Computed values

Si solute atom in the [001]-tilt Σ5 (310) symmetric grain boundary of bcc Mo, area per solute atom of 0.78 nm² by DFT-PBEsol (remark: only its sign in r2SCAN was checked against measurements) => Rice-Wang change in work of separation per solute atom, solute at its most stable site on either fracture surface (negative if embrittling) -0.95 eV